Simulation summary

Within HISS, an Al-vacancy defect near the interface of pseudomorphically strained Al₀.₂₅Ga₀.₇₅N on GaN(0001) (6.1 Å deep in Al₀.₂₅Ga₀.₇₅N, from interface 2 (N-polar (0001̄) GaN against Al₀.₂₅Ga₀.₇₅N), 4-fold N coordinated) (remark: one site in one model; not converged with the cell's size; the same calculation in HSE06 missed its lab check) is found to have an effective Hubbard correlation energy U of the defect at charge -2 of 0.35 eV.
A surface Mo atom (bonded to 10 Mo, and to Mo of the adsorbate; level with the adsorbate-free surface's top heavy atom) beside intact adsorbed Mo(NMe2)4 on bare Mo(110) (coverage 0.89 per nm²) was studied in r2SCAN ΔSCF on r2SCAN+rVV10 geometries (remark: its lab check passed, but had no case like this; partly dissociated, with a bond stretched by over 18%), where its EB(Mo 3d5/2) (EF = 0, calibrated to one experimental line) equals 227.74 eV, its molybdenum 3d5/2 core-electron binding energy shift (ΔCEBE) from the same level in the substrate equals -0.16 eV, its initial-state component of the Mo 3d5/2 binding energy shift with respect to the substrate line equals -0.17 eV and its Mo 3d5/2 core-level shift from the substrate line (final-state part only) equals 0.01 eV.
the aqueous conversion of [Ti(NH3)(H2O)6]⁴⁺ (capped trigonal prismatic, singlet) to [Ti(NH3)(H2O)7]⁴⁺ (square antiprismatic, singlet) (liquid water as the balancing species) was studied in ωB97M-V/SMD//B3LYP-D4 with 12 explicit outer waters and a learned potential's vibrations (remark: not checked against measurements; unsure by about 10 kJ/mol), where its ΔG°(25 °C) equals 22.0 kJ/mol.
An O atom (bonded to 2 Ga; to 2 In and 2 Ga without the defect; 2.70 Å from the defect) at an O vacancy with one H 2.9 Å away (charge -1; as H on metal; the missing O was bonded to 2 In and 2 Ga; the metals nearest to the vacant site are Zn at 0.9 Å, In at 2.2 Å, In at 2.4 Å, Ga at 2.6 Å and Zn at 3.4 Å) in amorphous In-Ga-Zn oxide (In:Ga:Zn = 2:3:1) was studied in LAK on r2SCAN geometries (remark: such values missed their lab check; a learned potential made the glass; metals trap two of the electrons, and in HSE06 such forms are almost never as stable as charge +1), where its electric quadrupole coupling constant C_Q of the O-17 nucleus equals -3.94 MHz.
interstitial oxygen in amorphous gallium zinc oxide (Ga:Zn = 2:1) (at a site where it rests at charge 0 as a peroxide ion, with O bonded to Ga at 1.90 Å, and O bonded to Zn at 2.05 Å, Zn at 2.08 Å, Ga at 2.19 Å) was studied in HISS (remark: a learned potential made the glass; not checked against measurements, and a related check on crystals missed; one site in one model; includes a lasting rearrangement of the glass), where its trap depth Ec − Et (0/2−) equals 1.70 eV and its trap level Et − Ev (0/2−) equals 2.42 eV.
Within HSE06 hybrid DFT, the Zn_Ga-Zn_Ga associate in wurtzite gallium nitride (charge -1, spin 1/2, about Cs symmetry, nucleus: N with 2 Ga at 1.92 to 1.93 Å and 2 Zn at 2.06 to 2.07 Å, with the most spin) is found to have a PAW-sphere p spin population of the atom of 0.387 electrons.
Germanium diffusing by the vacancy mechanism in HfN (hafnium nitride) (Fm3̄m) (replacing hafnium, with a hafnium-site vacancy as its partner) was studied in RPBE on r2SCAN geometries (remark: the same calculation in r2SCAN missed its lab check), where its diffusion activation energy at constant vacancy concentration equals 2.98 eV.
Within r2SCAN-D4/SMD//B3LYP-D4, the breaking of the Mo-O bond in a cluster model of MoO₃, MoO₂(OH)-OMoO₂OH, on reaction with OH⁻ in the aqueous phase (no extra explicit H2O, [etchant] = 1 M, hydrolytic pathway) (remark: this method missed its lab check; the change with temperature is unreliable; the metal has fewer neighbors than in many solids, so may react far more easily than its film; the metal may hold too few waters; with so few waters the barrier may be far off; ωB97M-V's barriers on metals are below measured ones; forms with a further bridge, which can be much lower, were left out) is found to have a log10 of the per-bond transition state theory rate in s⁻¹ at 80 °C in 1 M etchant of 9.6.
Within r2SCAN on r2SCAN+rVV10 geometries, an F atom (bonded to C, and to Ir of the surface) of intact adsorbed CF3 on Ir(111)-(2×2) with 0.25 ML of O in fcc sites (surface coverage 0.98 nm⁻²) (remark: a bond of the surface opens) is found to have a net Bader charge of the fluorine atom in the ground state of -0.62 e, an atoms-in-molecules (AIM) charge on F with the core vacancy present and its charge counted of 0.03 e and a core-hole-induced increase in the adsorbate's Bader electron count (overestimates CT) of 0.37.
The band of the Si-O stretch of OH bonded to Si (mixed with the motion of the slab's own bonds; the highest in wavenumber of 3 such; one mode per cell) at the reacting site after the step O-H* + SiPh(OMe)3 → O-SiPh(OMe)2* + MeOH on OH-terminated α-cristobalite SiO₂(101) with 4.9 single Si-OH groups per nm² (1.6 nm² surface cell) was studied in r2SCAN+rVV10 (remark: not checked against measurements; the product may have lower forms), where its surface-normal component of the infrared intensity per cell equals 22 km/mol.
The Y_Hf-N_O associate in polar orthorhombic hafnium oxide (Pca2₁) (lowest-energy configuration for each charge state) was studied in DD-r2SCAN (remark: not checked against measurements), where its trap level Et − Ev (+/0) equals 2.39 eV, its ∂(ε(+1/0) − E_VBM)/∂P equals -6 meV/GPa and its rate of change with pressure of EC − ET for the (+1/0) level equals 18 meV/GPa.
Within HISS, S on C's site next to a vacancy of Si in 4H-SiC (P63mc) (on the hexagonal site of Si and the quasi-cubic site of C, net spin 1 μB at charge +1 and 2 μB at charge 0) (remark: the spin is unsure; may be a broken-symmetry spin state; other motions may carry the capture; such barriers missed their lab check, and real ones can be far lower) is found to have a nonradiative electron capture barrier in the Marcus approximation, charge state +1 before capture of 1.20 eV.
The V_O-Hf_La associate in hexagonal lanthanum oxide (P3̄m1) (charge -3, spin 1, on the O site with 4 La at a mean 2.39 Å, about Cs symmetry, nucleus: O with 1 Hf at 2.04 Å and 3 La at 2.43 to 2.61 Å, 2.61 Å from the atom with the most spin) was studied in HSE06 hybrid DFT (remark: the ground state is unsure), where its ¹⁷O isotropic hyperfine coupling constant equals -2.95 MHz, its anisotropic part b of the ¹⁷O hyperfine interaction (A∥ = a_iso + 2b) equals -1.96 MHz, its integrated spin magnetization in the atom's Voronoi volume equals 0.095 electrons, its s contribution to the site's PAW-sphere spin magnetisation equals 0.001 electrons and its PAW-sphere p spin population of the atom equals 0.027 electrons.
Within r2SCAN meta-GGA, Pd_Al in YAl₃N₄ (Cm) (ordered alloy, Wyckoff position 2a, coordinated by 4 N at an average distance of 1.95 Å) (remark: this charge state isn't settled) is found to have a Bader charge on Pd for defect charge state q = +1 of 0.77 e and a Bader charge on Pd for defect charge state q = -1 of 0.45 e.
Within RPBE//rev-vdW-DF2, the reaction Si3H8* → SiH3SiH2* + SiH3* on Si-terminated NbSi2(10-12) precovered with 5.2 I per nm² (1.53 nm² cell) (remark: DFT didn't follow the whole path; it binds differently on the clean surface; the clean surface's value is doubtful) is found to have a transition-state destabilisation relative to the clean surface, both energies referenced to the gas (positive = less stable) of 2.03 eV.
The reaction Si-H* + InCp → Si-In* + CpH (ligand exchange on a hydrogen-ended surface) on Si(100)-(2×1), with one H on each dimer atom (1.18 nm² cell) was studied in transition-state theory on RPBE//r2SCAN+rVV10 (remark: not checked against measurements), where its log10 reaction rate (s⁻¹ per free site, from the gas, 1 Torr, 100 °C) equals -19.8, its log10 reaction rate (s⁻¹ per free site, from the gas, 1 Torr, 200 °C) equals -15.1, its log10 reaction rate (s⁻¹ per free site, from the gas, 1 Torr, 300 °C) equals -12.1 and its log10 reaction rate (s⁻¹ per free site, from the gas, 1 Torr, 400 °C) equals -9.9.
a shorted metal-ferroelectric-metal structure of Pca2_1 ZrO₂(111) with Ru(0001) as top and bottom electrodes (6 cation planes thick, hcp Ru strained to fit the film, abrupt single-domain model, polarization counted from cubic fluorite, with 1/2 N added for each outermost cation at its top interface, at the bottom electrode) was studied in TASK on r2SCAN+rVV10 geometries (remark: the same calculation in r2SCAN+rVV10 missed its lab check; includes any change in the interface's bonding), where its n-type Schottky barrier for P away from the electrode relative to P toward it equals -0.21 eV.
Within harmonic transition-state theory on RPBE//rev-vdW-DF2, the reaction Rh(Me-amd)(CO)2* → Rh(CO)2* + Me-amd* on Rh(111) precovered with 5.1 C2H5 per nm² (1.57 nm² cell, Me-amd: N,N'-dimethylacetamidinate) (remark: a ligand is bound by another atom than usual; no saddle, and the path may rise further; may be too fast, as any rise to the separated fragments isn't counted; the reactant is unbound in this method, so this means little) is found to have a log10 of the forward rate constant in s⁻¹ at 200 °C of -10.4, a log10 of the forward rate constant in s⁻¹ at 300 °C of -6.6 and a log10 of the forward rate constant in s⁻¹ at 400 °C of -3.9.
Within r2SCAN meta-GGA, In on Zn's site next to a vacancy of O in wurtzite ZnO (P63mc) (net spin 1 μB at charge +2 and 0 μB at charge +1) (remark: one charge is never the lowest (negative U); the pair isn't bound at some charges; one charge would lose its carrier to a band; such barriers missed their lab check, and real ones can be far lower) is found to have a classical electron capture barrier at charge +2 from the configuration coordinate diagram of 0.21 eV and a classical barrier to hole trapping by the defect in charge state +1, from configuration-coordinate curves of 0.34 eV.
Within HSE06 on r2SCAN+rVV10 geometries, tetragonal ZrO₂:Ce (P42/nmc, Ce at 12.5% of cations) (in-plane cell vectors of the polar phase's (111) plane scaled by -2% biaxial strain, own orientation of lowest energy, one special quasi-random Zr₂₈Ce₄O₆₄ cell) (remark: the same calculation in r2SCAN+rVV10 missed its lab check) is found to have a film energy relative to the polar orthorhombic phase (Pca2_1) film of -2.2 meV per formula unit.
Within r2SCAN meta-GGA, Mnᵢ in Ta (tantalum) (P4₂/mnm) is found to have a net Bader charge of manganese of -1.18 e, a local magnetic moment on Mn of 0 μ_B, a relaxation volume of 12.7 Å^3 and a shortest Mn-Ta interatomic distance of 2.16 Å.
a free-standing (001) film of 6 cation layers cut from antipolar orthorhombic (Pbca) Hf0.5Zr0.5O2 (indexed on a 10.0 × 5.2 × 5.1 Å cell, Hf and Zr in alternate planes, bare, doped with 1 La for Hf and 1 interstitial H per 53 Å² cell, dopants in the outermost cation layer) was studied in r2SCAN+rVV10 (remark: not checked against measurements; includes a lasting rearrangement of the host), where its mean effective coordination number (ECoN) of La equals 5.1, its avg. bond length (La) equals 2.421 Å, its mean QTAIM charge of La equals 2.20 e, its shortest La–H distance equals 2.74 Å and its mean change of the bond vectors well away from the dopants equals 0.01 Å.
Within r2SCAN+rVV10//rev-vdW-DF2, SiH₂I* on Ni/Si-terminated NiSi(111) precovered with 5.2 I*/nm² (supercell area of 1.16 nm²) (remark: the same calculation in rev-vdW-DF2 missed its lab check on clean surfaces; an adsorbed state may be short-lived) is found to have an E_f [SiH₄(g)/HI(g)/H₂(g) reference] of -0.89 eV and an E_ads − E_ads(clean surface), positive if weaker of 1.07 eV.
An O atom (bonded to 1 In and 2 Ga; 3.22 Å from the defect) at interstitial H (charge -1; as a hydroxyl; nearest metals Ga at 2.5 Å, Ga at 2.5 Å, Ga at 2.6 Å, Ga at 2.6 Å and Ga at 2.9 Å) in amorphous In-Ga mixed oxide with a molar In-to-Ga ratio of 1:5 was studied in r2SCAN meta-GGA (remark: such values missed their lab check; a learned potential made the glass; metals trap two of the electrons, and in HSE06 such forms are almost never as stable as charge +1; includes a lasting rearrangement of the glass), where its electric quadrupole coupling constant C_Q of the O-17 nucleus equals 4.75 MHz and its asymmetry parameter η of the electric field gradient tensor equals 0.28.